Calculations on a Pt-on-In substitution (Pt_In) in TiAl3-type Pd₃In (1 out of 8) with MACE-MPA-0 (machine-learned potential) yield a substitution energy of 1.51 eV.
Calculations on Bi1 S5 Sb1 Sn2 (Cm) with DFT-r2SCAN yield a volume of 26.6 Å³ per atom.
Calculations on I6 Ru1 Zr1 (P31m) with vdW-DF-cx yield a theoretical widest gap near the Fermi level of 0.944 eV and a theoretical gap between filled and empty levels of 0.944 eV.
With DFT-PBEsol, we obtain for Ba1 Cu1 Ga3(100) (I4mm) (film thickness 6.6 Å) a density of states within about 0.2 eV of the Fermi level of 0.646 states/eV per atom.
With DFT-PBEsol, we obtain for Al5 Ni2 Ta1 (I4/mmm) a density of states within about 0.2 eV of the Fermi level of 0.290 states/eV per atom, a shear modulus (Hill average) of 91.26 GPa, a Young's modulus (Hill average) of 227.6 GPa, an elastic constant C11 of 269.1 GPa, an elastic constant C12 of 72.57 GPa and an elastic constant C13 of 108.0 GPa.
Calculations on Lu2 O7 Si2 (P4₃2₁2) with DFT-r2SCAN yield a static dielectric constant of 9.4.
With DFT-r2SCAN, we obtain for the (101) surface of TaNb2Mo3 (P4/mmm) (9.1 Å film) a density of states within about 0.2 eV of the Fermi level of 0.832 states/eV per atom.
Calculations on Mn2Co2SiGe (P-6m2) with MACE-MPA-0 (machine-learned potential) yield a volume of 12.0 Å³ per atom.
With DFT (LDA), we obtain for a 2D sheet of Mo1 S3 Ta1 Te1 (P2/m) (3 monolayers) a density of states within about 0.2 eV of the Fermi level of 0.522 states/eV per atom.
With DFT-r2SCAN, we obtain for a film with its surfaces parallel to the (100) planes of Fe1 Hf4 (~12 Å thick) (remark: doubtful) a work function of 3.63 eV.
With r2SCAN+rVV10, we obtain for a Mn-on-Cr substitution (Mn_Cr) in Cr1 H6 Sc2 (Fm3̄m) (1 out of 4) (remark: doubtful: the moment doesn't fit the electron count, so bands are partly filled on this k-mesh) a net spin moment of the cell of 0.556 μB and a largest spin moment on one atom of 0.055 μB.
With r2SCAN+SOC, we obtain for the (110) surface of Nb5Mo4Ru (P4/mmm) (9.0 Å film) a density of states within about 0.2 eV of the Fermi level of 0.788 states/eV per atom.
With DFT (LDA), we obtain for a neutral P vacancy (site 1 of 2) in BaCdP2O7 (P-1) (44-atom cell) a net spin moment of the cell of 1 μB and a largest spin moment on one atom of 0.411 μB.
Calculations on a 2D sheet of Ge1 S3 Sn1 (P2₁/c) (number of layers: 1) with rVV10 yield an electron affinity of 4.06 eV.
With DFT-HSE06, we obtain for Ac1 As1 O1 Zn1(101) (P4/nmm) (film thickness 11.3 Å) an electron affinity of 1.35 eV.
Calculations on a Ti-on-Nb substitution (Ti_Nb) (site 3 of 5) in Nb12 Sb3 Ta1 (Pmmm) (doped with 8.33% titanium) with DFT-r2SCAN yield a density of states within about 0.4 eV of the Fermi level of 0.804 states/eV per atom.